Calculations on ZnBe3O4 (zinc beryllium oxide) (I-42m) with PBE0 yield a band gap by PBE0 of 7.11 eV. With r2SCAN+rVV10, we obtain for a film of cubic ZnSe (110) on cubic BaSnO3 (110) a work of separation of 1.18 J/m², a shortest distance across of 1.99 Å and an interface dipole of 1.32 eV. Calculations on P42/nmc ZrO2(101) on P-3m1 HfS2(0001) with r2SCAN+rVV10 with HSE06 band edges yield a valence offset (film less substrate) of -0.769 eV and a conduction offset (film less substrate) of 3.08 eV. With r2SCAN+rVV10 with HSE06 band edges, we obtain for the cubic NiSi2 (111)/cubic K2Te (111) interface (remark: this method failed a lab check: a barrier's change between two metals on one substrate) an electron barrier of 1.37 eV and a hole barrier of 1.41 eV. Calculations on monolayer WSSe stacked on monolayer ZrSSe with r2SCAN+rVV10 yield a binding energy of 15.9 meV/Å², a spacing of 3.51 Å and an interface dipole of -0.111 eV. With r2SCAN+rVV10, we obtain for a film of hexagonal BN (0001) on tetragonal Ba2SnO4 (001) a work of separation of 0.408 J/m², a shortest distance across of 2.99 Å and an interface dipole of 0.00134 eV. With r2SCAN+rVV10, we obtain for a film of tetragonal SnO2 (101) on TiO2 (100) [P42/mnm] a work of separation of 2.75 J/m², a shortest distance across of 1.99 Å and an interface dipole of 0.00533 eV. With DFT (r2SCAN), we obtain for Hf5CuAl3 intermetallic (P63/mcm) a bulk modulus of 120 GPa. With r2SCAN+rVV10, we obtain for a film of rhombohedral Al2O3 (01-12) on cubic Na2Te (110) a work of separation of 0.558 J/m², a shortest distance across of 2.33 Å and an interface dipole of 0.148 eV. With r2SCAN+rVV10 with HSE06 band edges, we obtain for tetragonal BaTiO3 (100) on a trigonal La2O2S (01-11) substrate, fit 2 a valence offset (film less substrate) of -0.787 eV and a conduction offset (film less substrate) of -1.59 eV. With r2SCAN+rVV10, we obtain for a film of hexagonal Mg (10-10) on cubic ScS (100) a work of separation of 0.756 J/m², a shortest distance across of 2.61 Å and a contact potential of 0.826 eV. Calculations on YVO4 (100) covered by Re (0001) with r2SCAN+rVV10 with HSE06 band edges yield an electron barrier of 0.474 eV. With r2SCAN+rVV10 with HSE06 band edges, we obtain for Zn(0001) on Hf-ended SrHfO3(010) (orthorhombic perovskite structure) an electron barrier of 2.28 eV. Calculations on a film of trigonal BaSb2O6 (10-12) on tetragonal ZnGa2S4 (100) with r2SCAN+rVV10 yield a work of separation of 0.747 J/m², a shortest distance across of 1.90 Å and an interface dipole of -1.23 eV. With r2SCAN+rVV10 with HSE06 band edges, we obtain for rhombohedral GaF3 (01-12) on a tetragonal CuBS2 (101) substrate a valence offset (film less substrate) of -5.71 eV and a conduction offset (film less substrate) of -0.680 eV. With DFT (r2SCAN), we obtain for a Be/HfO2 gate stack (remark: a learned potential made the glass; this method failed a lab check: effective work function on HfO₂) an effective work function of 3.50 eV.